When the (11-20) surface of In3GaP2Sb2 (#160) (10.8-Å-thick slab) is calculated with HSE06 hybrid DFT, the calculated VBM–CBM gap is 1.3 eV. When Co6Pd2Ni (#12) is calculated with vdW-DF2, the N(E) within ~0.4 eV of E_F is 1.139 states/eV per atom, the spin polarization around the Fermi energy is -59.40 % and the maximum local spin moment is 1.671 Bohr magnetons. When the (010) surface of Ba4TeI4 (#12) (9.7-Å-thick slab) is calculated with WC, the electron work function is 1.7 eV. We ran DFT (PBEsol) on Mo_V in Cr3Si-type V3Pt (on 1 of 24 sublattice sites) and found that its substitution energy E_sub is 0.5 eV. We ran HSE06 hybrid DFT on MnCoFe6Pd2Ni2 (#6) (remark: doubtful: it includes the strain energy of another functional's geometry) and found that its E_f is 0.0 eV per atom. We ran PBEsol+DMFT on Mn substituting for Cu (site 1 of 2) in kesterite Cu2ZnGeS4 (I-4) (1 in 8) and found that its maximum PM-phase persistent d-shell moment is 4.722 Bohr magnetons and its largest unscreened (instantaneous) d-shell local moment is 4.753 Bohr magnetons. When V_Sn⁰ in SnSi5CGe5 (#25) (48-atom supercell, referenced to the pure elements) is calculated with r2SCAN+SOC (remark: doubtful: it includes the strain energy of another functional's geometry), the defect formation energy is 0.1 eV. We ran vdW-DF-C09 on Pt_Ta (site 1 of 2) in 4Hb-tantalum disulfide (#194) (on 1 of 12 sublattice sites) (remark: doubtful: it includes the strain energy of another functional's geometry) and found that its substitution energy E_sub is 3.1 eV. We ran DFT (PBEsol) on Cu4Hg2Si2Te3S5 (#6) and found that its Cu2HgSiS4–Cu2HgSiTe4 mixing energy (Pmn21 endmembers as reference) is 47.57 meV atom⁻¹. We ran PET-OMAD-S (machine-learned potential) on Ca4GeTe4Se (#79) and found that its θ_D from the mean sound velocity is 246.0 K. When Zr_Sc (next to 1 As, 3 P and 2 S) in Sc6As2P3S (#2) (on 1 of 18 sublattice sites) is calculated with HSE06 hybrid DFT (remark: doubtful: it includes the strain energy of another functional's geometry), the substitution energy E_sub is 0.8 eV. We ran r2SCAN meta-GGA on the (11-20) surface of CsO3Cl (#160) (6.3-Å-thick slab) and found that its calculated VBM–CBM gap is 6.0 eV. We ran DFT-LDA on a sheet of GeI2 (R-3m) (3 layers) and found that its electron effective mass is 0.21 mₑ. When PtNi6 (#148) is calculated with DFT-LDA (remark: doubtful: it includes the strain energy of another functional's geometry), the E_f is 0.0 eV per atom. We ran HSE06 hybrid DFT on a nanosheet of NiC4N2H8O4 (#12) (1 monolayer) and found that its electron effective mass is 2.55 mₑ. When the (10-10) surface of LaPdIn (#189) (19.7-Å-thick slab) is calculated with r2SCAN meta-GGA, the electron work function is 2.7 eV. When a nanosheet of CuV2F12 is calculated with HISS, the calculated largest gap near E_F is 5.086 eV, the calculated ε(lowest unoccupied) − ε(highest occupied) is 5.086 eV and the maximum local spin moment is 0.872 Bohr magnetons. When a neutral Se vacancy in Pb2SnSe2Te (P-3m1) (24-atom cell, from the pure elements) is calculated with MS2 (remark: doubtful: it includes the strain energy of another functional's geometry), the defect formation energy is 2.3 eV. When the (010) surface of In3NAsSb (#8) (4.1-Å-thick slab) is calculated with r2SCAN meta-GGA, the electron affinity is 3.5 eV. We ran AM05 on Se_i⁰ in Pb3SnSSe3 (#38) (32-atom supercell, referenced to the pure elements) (remark: doubtful: it includes the strain energy of another functional's geometry) and found that its defect formation energy is 1.2 eV. We ran DFT (PBEsol) on WMo3P6Sb2 (#8) and found that its calculated VBM–CBM gap is 0.0 eV. When a neutral Fe vacancy (site 2 of 3) in Fe7Ir (I4/mmm) (32-atom cell) is calculated with r2SCAN meta-GGA, the N(E) within ~0.4 eV of E_F is 0.653 states/eV per atom, the spin polarization around the Fermi energy is -51.79 %, the net μ_spin per cell is 78.18 Bohr magnetons and the maximum local spin moment is 3.032 Bohr magnetons. We ran PET-MAD-S 1.6+D3(BJ) (machine-learned potential) on Te_Hg⁰ (site 3 of 3) in MgHg3Zn2Te6 (#156) (36-atom supercell, referenced to the pure elements) and found that its defect formation energy is 1.8 eV. We ran HSE06 hybrid DFT on Zr5Ti3N8 (#123) and found that its N(E) within ~0.4 eV of E_F is 0.302 states/eV per atom.